First-principles data

crystal & symmetry & case & functional & remark & result \\
\hline
PdTe & - & (11-20) film, about 10 Å thick & r²SCAN+rVV10 & - & density of states within about 0.2 eV of the Fermi level 0.559 states/eV per atom \\
Ba$_{3}$Hf$_{2}$MnO$_{9}$ & P$\bar{3}$m1, No. 164 & - & HSE06 & - & theoretical widest gap near the Fermi level 3.721 eV; theoretical gap between filled and empty levels 3.721 eV; largest spin moment on one atom 2.776 μB \\
NiCu$_{2}$Al & R3m, No. 160 & (11$\bar{2}$0) surface, film thickness 3.9 Å & HISS & doubtful: it includes the strain energy of another functional's geometry & surface energy 1.66 J/m2 \\
ZnTiN2 & I-42d & - & HSE06 & - & theoretical widest gap near the Fermi level 2.736 eV; theoretical gap between filled and empty levels 2.736 eV \\